Simulation summary

Task: estimate the r2SCAN+rVV10//rev-vdW-DF2 result for the CH3C(CH2)C(C)CH2* + O* → CH2C(C)C(CH2)CH2* + OH* step on the (10-15) surface of Ru (remark: not checked against measurements).
Answer: reaction energy E_rxn, non-interacting separate adsorbates 0.28 eV

Task: estimate the r2SCAN+rVV10 result for the reaction F* + BF2* → BF3 (ligand's removal by a reducing agent's fragment; following BF3 → BF2* + F*; the grafted B is bonded to two W of the surface) on clean tungsten (110) surface (A = 1.13 nm² per surface cell) (remark: not checked against measurements).
Answer: reaction energy ΔE_r to the isolated products 0.80 eV, energy change of reaction up to the adsorbed products -0.11 eV and desorption energy of the gaseous product 0.92 eV

Task: estimate the r2SCAN+rVV10//rev-vdW-DF2 result for the reaction Mo(N(CH3)2)* + H* → Mo* + HN(CH3)2* on Mo/N-terminated β-Mo2N(001) (remark: this method puts whole depositions too far uphill).
Answer: reaction energy E_rxn, non-interacting separate adsorbates 0.71 eV

Task: estimate the r2SCAN+rVV10 result for the reaction O-H* + Hf(MeCp)2Me(OMe) → O-Hf(MeCp)2Me* + MeOH (Hf(MeCp)2Me(OMe) = methoxo(methyl)bis(methylcyclopentadienyl)hafnium) at a full inhibitor layer of acetic acid (bound by AcOH + OH* → C2H3O2* + H2O; 6.7 per nm²), less one molecule per cell, on amorphous HfO2 surface with an OH density of 6.7 nm⁻² (A = 1.19 nm² per cell) (remark: not checked against measurements; a surface atom is drawn up, over an unknown barrier; one patch of a glass that a learned potential made).
Answer: adsorbed-product state energy with respect to the isolated reactants 0.21 eV

Q: What does optB88-vdW//rev-vdW-DF2 give for the bond scission of adsorbed CHCHC(O)CHCHC that gives CCHCHC(O)CHC* and H* on molybdenum (110) (remark: not checked against measurements)?
A: The reaction energy E_rxn, non-interacting separate adsorbates is -0.21 eV.

Task: estimate the HSE06-D3(BJ)//r2SCAN+rVV10 result for the reaction SiH2(g) → SiH2* (addition to dangling bonds; the Si atom bridges the two sites) at an atom of a step's edge and a top atom bonded to it (bare C and bare Si) on otherwise hydrogen-covered (0001) face of 4H-SiC with bilayer steps (A = 2.62 nm² per surface cell) (remark: not checked against measurements; a structure isn't fully relaxed).
Answer: reaction energy from separated reactants to product -3.68 eV

Q: What does rev-vdW-DF2 give for the loss of one Cl atom from adsorbed TiNCl2 to the N/Ti-terminated TiN(100) surface, leaving TiNCl* and Cl* (remark: this method puts whole depositions too far uphill)?
A: The reaction energy E_rxn, non-interacting separate adsorbates is 1.22 eV.

Q: What does RPBE//r2SCAN+rVV10 give for the reaction SiMe2(nBu)(NMe2) → C8H20NSi* + H* (by C-H scission; SiMe2(nBu)(NMe2) = butyl(dimethylamino)dimethylsilane) on clean (111) surface of copper (A = 1.48 nm² per cell) (remark: not checked against measurements)?
A: The reaction energy from the separated reactants to the adsorbed products, with the surface annealed is 1.82 eV.